First-principles data

We ran r2SCAN meta-GGA on CaAu2Ga [P63/mmc] and found that its R at λ = 450 nm is 43 %, its R at λ = 550 nm is 66 %, its R at λ = 633 nm is 74 % and its R at λ = 650 nm is 75 %.
When Al4 Mg1 Rh1 [Pmma] is calculated with r2SCAN meta-GGA, the R at λ = 450 nm is 67 %, the R at λ = 550 nm is 63 %, the R at λ = 633 nm is 61 % and the R at λ = 650 nm is 61 %.
When Ca5Rh2Sn [I4/mcm] is calculated with r2SCAN meta-GGA, the R at λ = 450 nm is 50 %, the R at λ = 550 nm is 51 %, the R at λ = 633 nm is 50 % and the R at λ = 650 nm is 51 %.
We ran r2SCAN meta-GGA on Ba1 O8 Ta5 [P4/m] and found that its R at λ = 450 nm is 35 %, its R at λ = 550 nm is 36 %, its R at λ = 633 nm is 32 % and its R at λ = 650 nm is 31 %.
We ran r2SCAN meta-GGA on Al2 Au4 Sr1 Zn1 [R-3m] and found that its R at λ = 450 nm is 62 %, its R at λ = 550 nm is 68 %, its R at λ = 633 nm is 72 % and its R at λ = 650 nm is 74 %.
When Ni2 Ru1 Ta2 [P4/mbm] is calculated with r2SCAN meta-GGA, the R at λ = 450 nm is 55 %, the R at λ = 550 nm is 52 %, the R at λ = 633 nm is 53 % and the R at λ = 650 nm is 52 %.
We ran r2SCAN meta-GGA on Cu3 Mn1 Se4 [P-43m] and found that its R at λ = 450 nm is 23 %, its R at λ = 550 nm is 25 %, its R at λ = 633 nm is 19 % and its R at λ = 650 nm is 18 %.
When La4MgZn3 [Pmmm] is calculated with r2SCAN meta-GGA, the R at λ = 450 nm is 61 %, the R at λ = 550 nm is 63 %, the R at λ = 633 nm is 59 % and the R at λ = 650 nm is 58 %.
When Pt1 Ru3 Ti4 [Pmmm] is calculated with r2SCAN meta-GGA, the R at λ = 450 nm is 58 %, the R at λ = 550 nm is 54 %, the R at λ = 633 nm is 54 % and the R at λ = 650 nm is 53 %.
When Al4 Pd1 Si1 [R-3m] is calculated with r2SCAN meta-GGA, the R at λ = 450 nm is 62 %, the R at λ = 550 nm is 53 %, the R at λ = 633 nm is 54 % and the R at λ = 650 nm is 54 %.
We ran r2SCAN meta-GGA on YAu3Al [P21/m] and found that its R at λ = 450 nm is 53 %, its R at λ = 550 nm is 63 %, its R at λ = 633 nm is 65 % and its R at λ = 650 nm is 65 %.
When Ag1 Al3 Sr3 [C2/m] is calculated with r2SCAN meta-GGA, the R at λ = 450 nm is 52 %, the R at λ = 550 nm is 49 %, the R at λ = 633 nm is 53 % and the R at λ = 650 nm is 54 %.
We ran r2SCAN meta-GGA on Ba2Pd3As [Pmm2] and found that its R at λ = 450 nm is 43 %, its R at λ = 550 nm is 45 %, its R at λ = 633 nm is 45 % and its R at λ = 650 nm is 44 %.
We ran r2SCAN meta-GGA on SrPdAs [P-6m2] and found that its R at λ = 450 nm is 40 %, its R at λ = 550 nm is 45 %, its R at λ = 633 nm is 39 % and its R at λ = 650 nm is 37 %.
When Ag3 Au12 Pt1 [P4/mmm] is calculated with r2SCAN meta-GGA, the R at λ = 450 nm is 47 %, the R at λ = 550 nm is 60 %, the R at λ = 633 nm is 75 % and the R at λ = 650 nm is 77 %.
When Al2 Au1 Ca1 Ga1 [I4mm] is calculated with r2SCAN meta-GGA, the R at λ = 450 nm is 60 %, the R at λ = 550 nm is 59 %, the R at λ = 633 nm is 53 % and the R at λ = 650 nm is 51 %.